We ran DFT-PBEsol on ordered InSb₀.₂₅As₀.₇₅ (#215) ((001) biaxial strain, ε = +2%) and found that its lowest optical phonon at the zone centre (negative if imaginary) is 45.37 cm⁻¹.
We ran DFT-PBEsol on Ca₂SbCl (#156) and found that its computed band gap is 1.33 eV.
When ordered W₀.₂₅Mo₀.₇₅O₃ (#6) is calculated with rev-vdW-DF2, the hole mass (harmonic mean over directions) is 1.772 m_e.
When HfCoNiSi2 (I-4m2) is calculated with DFT (LDA), the net moment is 0.00 μB/atom.
When ordered Ga₀.₅Al₀.₅N (#156) is calculated with DFT (LDA), the volume is 10.7 Å³/atom.
We ran DFT-PBE on Ga₂AlAsSb₂ (#44) (+1.5% [001]/[100] shear strain) and found that its energy relative to the unstrained cell is 0.748 meV/atom and its shear stress is 0.578 GPa.
When Pb2ZnTe3 (I4/mmm) is calculated with PET-MAD-S 1.6 (machine-learned potential), the elastic constant C44 is 6.31 GPa and the Poisson's ratio (Hill average) is 0.294.
When B2 CoAl (Pm-3m) is calculated with DFT-PBE, the volume is 11.6 Å³/atom.